DFT results

Ca2NiPd2 (space group Immm)
functional: r2SCAN
modulus of rigidity: 31 GPa
Young's modulus of elasticity: 83 GPa

ScGaO3 (space group P6_3/mmc)
functional: HSE06
calculated smallest direct gap: 4.80 eV
calculated SOC-corrected band gap: 4.70 eV
ρ_calc: 4.92 g cm⁻³
signed distance to the hull of all other phases (positive above): 12 meV atom⁻¹

Mg2RuF6 (space group P4_2/mnm)
functional: r2SCAN
net spin moment: 0.00 Bohr magnetons per atom

hP16-WB3 (space group P63/mmc), (11-22) surface
functional: r2SCAN
E_surf: 2.96 J m⁻²